Computed values

trigonal SrMg2As2(0001) grown on hexagonal cadmium selenide (0001)A was studied in r²SCAN+rVV10 with HSE06 band edges, where its valence offset (film less substrate) equals 0.778 eV and its conduction offset (film less substrate) equals 1.18 eV. rhombohedral potassium bismuth sulfide (10-14) grown on cubic VFeSb(110) was studied in r²SCAN+rVV10 with HSE06 band edges, where its valence offset (film less substrate) equals -1.45 eV and its conduction offset (film less substrate) equals -1.20 eV. tetragonal zinc fluoride (100) grown on tetragonal barium titanate (110) was studied in r²SCAN+rVV10 with HSE06 band edges, where its valence offset (film less substrate) equals -2.11 eV and its conduction offset (film less substrate) equals 0.757 eV. orthorhombic yttrium scandate (001) grown on orthorhombic sodium magnesium fluoride (001), fit 2 was studied in r²SCAN+rVV10 with HSE06 band edges, where its valence offset (film less substrate) equals 3.53 eV and its conduction offset (film less substrate) equals 0.226 eV. Within r²SCAN+rVV10 with HSE06 band edges, R-3 MgPSe3(0001) on R-3m Sb2Te3(0001), fit 2 is found to have a valence offset (film less substrate) of -1.92 eV and a conduction offset (film less substrate) of 0.868 eV. Within r²SCAN+rVV10 with HSE06 band edges, orthorhombic disilicon dinitride oxide (110) grown on cubic zirconia(110) is found to have a valence offset (film less substrate) of 0.464 eV and a conduction offset (film less substrate) of 2.12 eV. Within r²SCAN+rVV10 with HSE06 band edges, tetragonal barium ditelluride (100) grown on orthorhombic copper zinc silicon sulfide (010) is found to have a valence offset (film less substrate) of 1.38 eV and a conduction offset (film less substrate) of -0.236 eV. R-3m RbNdS2(0001) on P63/mmc WSe2(0001) was studied in r²SCAN+rVV10 with HSE06 band edges (remark: 4f levels left out), where its valence offset (film less substrate) equals 0.767 eV and its conduction offset (film less substrate) equals 2.43 eV. Within r²SCAN+rVV10 with HSE06 band edges, orthorhombic lanthanum indate (100) grown on cubic germanium(110) is found to have a valence offset (film less substrate) of -2.76 eV and a conduction offset (film less substrate) of 0.916 eV. cubic ruthenium disulfide (100) grown on cubic sodium chloride (100) was studied in r²SCAN+rVV10 with HSE06 band edges, where its valence offset (film less substrate) equals 2.93 eV and its conduction offset (film less substrate) equals -2.01 eV. F-43m ZnS(110) on Pm-3m SrTiO3(100), fit 3 was studied in r²SCAN+rVV10 with HSE06 band edges, where its valence offset (film less substrate) equals 1.69 eV and its conduction offset (film less substrate) equals 1.76 eV. Within r²SCAN+rVV10 with HSE06 band edges, I4/mmm BaO2(001) on P-43m Cu3NbSe4(100) is found to have a valence offset (film less substrate) of -0.798 eV and a conduction offset (film less substrate) of 0.910 eV. trigonal tellurium(10-10) grown on tetragonal thulium oxyiodide (001) was studied in r²SCAN+rVV10 with HSE06 band edges (remark: 4f levels left out), where its valence offset (film less substrate) equals 1.97 eV and its conduction offset (film less substrate) equals -1.63 eV. Cmcm InVO4(001) on P31c Ge3N4(10-10) was studied in r²SCAN+rVV10 with HSE06 band edges, where its valence offset (film less substrate) equals -0.897 eV and its conduction offset (film less substrate) equals -0.0722 eV. Within r²SCAN+rVV10 with HSE06 band edges, rhombohedral RbSmS2(0001) grown on rhombohedral strontium cyanamide (01-12) (remark: 4f levels left out) is found to have a valence offset (film less substrate) of 2.53 eV and a conduction offset (film less substrate) of 1.21 eV. Within r²SCAN+rVV10 with HSE06 band edges, monoclinic HZO(001) [ferroelectric hafnia (100)] grown on cubic argon(100) is found to have a valence offset (film less substrate) of 2.64 eV and a conduction offset (film less substrate) of -2.05 eV.